Simulation summary

We ran DFT (r2SCAN) on Ti2VIr (space group P4/mmm) and found that its number of 3d electrons per titanium atom in filled states is 2.9, its band center ε_3d − E_F of occupied Ti states is -2.04 eV, its number of 3d electrons per vanadium atom in filled states is 3.9, its band center ε_3d − E_F of occupied V states is -1.48 eV, its number of 5d electrons per iridium atom in filled states is 8.0 and its band center ε_5d − E_F of occupied Ir states is -3.74 eV.
When Ca3InGa2 (space group P4/mmm) is calculated with DFT (r2SCAN), the real part of the dielectric function at 633 nm is -12 and the Im(ε) at 633 nm is 12.
We ran DFT (r2SCAN) on In2O8Si2Sr (space group #14) and found that its energy above the ground-state hull is 72 meV per atom, its cohesive energy per atom is 5.58 eV/atom and its ρ is 4.25 g/cm3.
We ran r2SCAN+rVV10 on C2H6BiN9OS (space group P-1) and found that its distance between the nearest carbon and hydrogen atoms is 1.09 Å, its minimum N–N interatomic distance is 1.14 Å, its distance between the nearest oxygen and sulfur atoms is 1.54 Å and its distance between the nearest bismuth and oxygen atoms is 2.39 Å.
When Na3Au(S2O3)2·2H2O (space group #14) is calculated with DFT (r2SCAN), the electron band mass is 7.70 m₀.
When Mn5Ru (space group #65) is calculated with DFT (r2SCAN), the single-crystal elastic constant C11 is 173 GPa, the single-crystal elastic constant C12 is 99.6 GPa, the single-crystal elastic constant C13 is 41.8 GPa, the single-crystal elastic constant C22 is 116 GPa, the single-crystal elastic constant C23 is 101 GPa and the single-crystal elastic constant C33 is 172 GPa.
When Pd2YZn2 (space group #139) is calculated with DFT (r2SCAN), the average QTAIM charge of Y is 1.79 e, the average QTAIM charge of Pd is -1.13 e and the average QTAIM charge of Zn is 0.23 e.
We ran r2SCAN+rVV10 on BaSr3Ir (space group P21) and found that its single-crystal elastic constant C44 is 7.3 GPa, its single-crystal elastic constant C55 is 11.3 GPa, its single-crystal elastic constant C66 is 10.5 GPa, its single-crystal elastic constant C15 is 0.0 GPa, its single-crystal elastic constant C25 is 0.4 GPa and its single-crystal elastic constant C35 is 0.3 GPa.
We ran DFT (r2SCAN) on Al2Pd3PtY2 (space group #156) and found that its energy width ΔE of the hyperbolic window is 0.00 eV and its avg. Im ε_inter for λ from 800 to 2500 nm is 34.
We ran DFT (r2SCAN) on Mg6MnN5 (space group #193) and found that its ⟨μ_spin(Mn)⟩ including induced moments is 2 μB.
We ran r2SCAN+U+rVV10 on Br2FMnTl (space group #123) and found that its electron band mass is 0.26 m₀.
We ran r2SCAN with spin–orbit coupling on ZrNi4Rh (space group F-43m) and found that its μ₀M_spin is 0.29 T.